Simulation summary

| Formula | Method | Distance to the nearest Co atom (at the easiest hop's saddle) [Å] | Height above the clean surface's outermost atom (at the easiest hop's saddle) [Å] | Bader charge (at the easiest hop's saddle) [e] | Magnitude of its Hirshfeld spin moment (at the easiest hop's saddle) [μB] |
|---|---|---|---|---|---|
| single F adatom on bare CoSi2(111), ending in a Si-Co-Si trilayer | r²SCAN+rVV10 | 1.93 | 1.27 | -0.71 | 0.00 |